We ran r2SCAN + SOC on tetragonal MnNiZn2 (I4/mmm) and found that its MAE per unit volume is 0.28 MJ/m³, its magnetic anisotropy ΔE is 0.089 meV per magnetic atom, its magnetocrystalline anisotropy field μ₀H_A is 0.77 T, its magnetic hardness parameter κ is 0.65 and its theoretical (BH)_max is 164 kJ/m³.
We ran DFT (r2SCAN) on F migration by the vacancy mechanism in Si2N2O (Cmc21) (orthorhombic, on N's site, paired with a vacancy of N, charge +3) (remark: In r2SCAN the search met a form with two or more host atoms on other elements' sites, 2.5 eV under the path's top; Of the many placings with an O atom on a site of N, only 15 close ones were among the starts; A path along [0 1 0] comes close, and with spin polarisation could be as low, so travel needn't be confined to one direction) and found that its E_m along [0 0 1] is 5.15 eV, its energy at the top of the highest solute-atom jump is 5.15 eV and its upper bound on the 3D migration barrier is 7.60 eV.
When antisite vanadium on the Ta sublattice in monoclinic TaVO5 (P21/c) (4e (0.06, 0.25, 0.36)) is calculated with r2SCAN with HSE06 band edges, the ZPL (h⁺ capture at q = -1) is 2.63 eV, the reorganisation energy λ for hole capture by a centre of charge -1 is 0.74 eV, the average phonon energy for hole capture in charge state -1 is 100 meV, the HR factor S, lower limit (h⁺ capture, charge state -1) is 7.4, the classical barrier ΔE_b for non-radiative hole capture in the -1 charge state is 1.21 eV and the luminescence band maximum for radiative capture of a hole by the defect with charge -1 is 1.89 eV.
When monoclinic LiSr3IrO6 (C2/c) is calculated with DFT (r2SCAN), the calculated electronic band gap E_g with SOC included is 0.45 eV.
We ran DFT (r2SCAN) on tetragonal TaRh2Pt (P4/mmm) and found that its principal component of the electric field gradient at the platinum site is -5.19 ×10²¹ V/m² and its asymmetry parameter η of the Pt EFG tensor is 0.00.
We ran r2SCAN+rVV10 on monoclinic HgZrI4 (C2/c) and found that its principal component of the electric field gradient at the mercury site is -2.87 ×10²¹ V/m², its asymmetry parameter η of the Hg EFG tensor is 0.45, its absolute value of eQV_zz/h at the mercury nucleus is 26.8 MHz and its highest Hg NQR frequency is 13.8 MHz.
When monoclinic Ti4Ir2In5 (P2/m) is calculated with DFT (r2SCAN), the single-crystal elastic constant C25 is 2.7 GPa.
When tetragonal ScMnFe2C (P4/mmm) is calculated with r2SCAN + SOC, the orbital moment per Sc atom (M ∥ c) is -0.007 μ_B, the orbital moment per Mn atom (M ∥ c) is 0.004 μ_B, the orbital moment per Fe atom (M ∥ c) is 0.048 μ_B, the m_orb(Sc) for M ∥ a is -0.008 μ_B, the m_orb(Mn) for M ∥ a is 0.010 μ_B and the m_orb(Fe) for M ∥ a is 0.050 μ_B.
When orthorhombic ZrAuZn (Immm) is calculated with DFT (r2SCAN), the absolute value of eQV_zz/h at the gold nucleus is 358 MHz and the highest Au NQR frequency is 179 MHz.
We ran DFT (r2SCAN) on tetragonal CuAlOTe (P4/nmm) and found that its density of states at the Fermi level with spin-orbit coupling is 0.24 per eV per atom.
We ran r2SCAN+rVV10 on NaPb2LaS4 (I4/mmm) and found that its √⟨u_c²⟩ of Na at 298 K is 0.163 Å, its rms displacement of Na perpendicular to c at 298 K is 0.132 Å, its √⟨u_c²⟩ of Pb at 298 K is 0.115 Å, its rms displacement of Pb perpendicular to c at 298 K is 0.106 Å, its √⟨u_c²⟩ of La at 298 K is 0.095 Å and its rms displacement of La perpendicular to c at 298 K is 0.093 Å.
We ran r2SCAN+rVV10 on BaAu4Sb4 (P42/n) and found that its principal component of the electric field gradient at the gold site is 25.1 ×10²¹ V/m² and its asymmetry parameter η of the Au EFG tensor is 0.91.
When tetragonal CaRhPtSi2 (I-4m2) is calculated with DFT (r2SCAN), the principal component of the electric field gradient at the platinum site is -1.85 ×10²¹ V/m², the asymmetry parameter η of the Pt EFG tensor is 0.00, the principal component of the electric field gradient at the silicon site is -0.57 ×10²¹ V/m² and the asymmetry parameter η of the Si EFG tensor is 0.21.
When tetragonal FeNiIr2 (I4/mmm) is calculated with DFT (r2SCAN), the asymmetry parameter η of the Ni EFG tensor is 0.18.
When hexagonal Mg14FeSb (P-6m2) is calculated with DFT (r2SCAN), the principal component of the electric field gradient at the iron site is 1.62 ×10²¹ V/m², the asymmetry parameter η of the Fe EFG tensor is 0.17, the principal component of the electric field gradient at the antimony site is 4.18 ×10²¹ V/m², the asymmetry parameter η of the Sb EFG tensor is 0.17, the absolute value of eQV_zz/h at the antimony nucleus is 54.9 MHz and the highest Sb NQR frequency is 16.4 MHz.
When amorphous Al0.9La0.1O1.5 on monolayer MoS2 is calculated with DFT (r2SCAN) (remark: a learned potential made the glass; this method failed its lab check), the mass density of the insulator is 3.393 g/cm³ and the ε_inf (insulator) is 2.827.
When GdO2 (C2/m) is calculated with r2SCAN + SOC, the MAE per unit volume is 0.30 MJ/m³ and the magnetic anisotropy ΔE is 0.075 meV per magnetic atom.
We ran r2SCAN+rVV10 with HSE06 band edges on a film of hexagonal tungsten mononitride (10-10) on cubic bismuth silicon oxide (110) (remark: this method failed a lab check: a barrier's change between two metals on one substrate) and found that its n-type Schottky barrier is 1.86 eV.
We ran DFT (r2SCAN) on 193Ir Mössbauer spectroscopy of monoclinic FeIrS4 (P21/c) and found that its nuclear quadrupole splitting of Ir is -0.70 mm/s, its principal component of the electric field gradient at the iridium site is -4.09 ×10²¹ V/m² and its asymmetry parameter η of the Ir EFG tensor is 0.82.
When n-type carriers in tetragonal SrCu2O2 (I41/amd) is calculated with HSE06 + SOC, the highest power factor normalised by the relaxation time at room temperature is 9.5 ×10¹⁰ W/(m K² s), the highest power factor normalised by the relaxation time at 600 K is 30 ×10¹⁰ W/(m K² s) and the highest power factor normalised by the relaxation time at 900 K is 56 ×10¹⁰ W/(m K² s).
When orthorhombic Ca5TaN4F2 (Amm2) is calculated with DFT (r2SCAN), the occupation n_5d per Ta atom is 2.9, the occupied Ta 5d band center relative to the valence band maximum is -4.31 eV, the occupation n_2p per N atom is 4.6, the occupied N 2p band center relative to the valence band maximum is -3.35 eV, the occupation n_2p per F atom is 5.8 and the occupied F 2p band center relative to the valence band maximum is -7.92 eV.
When monoclinic Y6Pt2AsSe3 (C2/m) is calculated with DFT (r2SCAN), the net magnetization is 0.00 μ_B/atom.
When interstitial Ba in monoclinic BaTe4O9 (C2/c) (in the growth regime where the defect forms most readily) is calculated with r2SCAN with HSE06 band edges (remark: further charges may be stable), the formation energy at the VBM for charge state +2 is -0.19 eV.
When trigonal PdPt3Ag2 (P-3m1) is calculated with r2SCAN + SOC, the MAE per unit volume is -0.72 MJ/m³ and the magnetic anisotropy ΔE is -0.42 meV per magnetic atom.
When p-type conduction in hexagonal ScAl3C3 (P63/mmc) is calculated with r2SCAN + SOC (remark: The undoped crystal's own electrons and holes change the coefficient by 10 μV/K or more up to 10¹⁹ per cm³ at 600 K and up to 10²⁰ at 900 K, and the second set's often at heavier doping and lower temperature too. Those values, of which some even have their sign reversed, hang on the gap, and on giving electrons and holes the same relaxation time. r2SCAN usually makes a gap too narrow. HSE06 gives these bands a gap of 0.74 eV), the maximum S²σ/τ at room temperature for abs(S) ≥ 100 μV/K is 4.4 ×10¹⁰ W/(m K² s) and the maximum S²σ/τ at 600 K for abs(S) ≥ 100 μV/K is 12 ×10¹⁰ W/(m K² s).
When triclinic ordered Ba0.5Ca1.5Si5O3N6 (P1) is calculated with DFT (r2SCAN) (remark: signs depend on the cell's orientation), the SHG coefficient d12 is -0.44 pm/V.
When Cs3KAu2H6 (P-3m1) is calculated with r2SCAN+rVV10, the absolute value of eQV_zz/h at the gold nucleus is 1292 MHz and the highest Au NQR frequency is 646 MHz.
We ran DFT (r2SCAN) on Y2FeRh2Ir2B4 (Fmmm) and found that its asymmetry parameter η of the Fe EFG tensor is 0.56.
We ran r2SCAN+rVV10 on monoclinic Cs2HgH2Br6 (C2/m) and found that its principal component of the electric field gradient at the mercury site is 36.0 ×10²¹ V/m² and its asymmetry parameter η of the Hg EFG tensor is 0.03.
We ran r2SCAN+rVV10 shifted to the HSE06 gap on Cs2NiCrS4 (Fddd) and found that its direct absorption coefficient at 589 nm is 7.8 per μm.
We ran HSE06 + SOC on n-type carriers in hexagonal Ba4Ta2O9 (P63/m) and found that its thermoelectric power (TEP) at room temperature with doping of 1e+18 per cubic centimetre is -591 uV/K, its thermoelectric power (TEP) at room temperature with doping of 1e+19 per cubic centimetre is -395 uV/K and its thermoelectric power (TEP) at room temperature with doping of 1e+21 per cubic centimetre is -57 uV/K.
We ran r2SCAN+rVV10 on the 189Os Mössbauer spectrum of Rb2OsBr4F2 (C2/m) and found that its signed quadrupole coupling constant (QCC) of Os is 13.86 mm/s, its principal component of the electric field gradient at the osmium site is 19.5 ×10²¹ V/m² and its asymmetry parameter η of the Os EFG tensor is 0.01.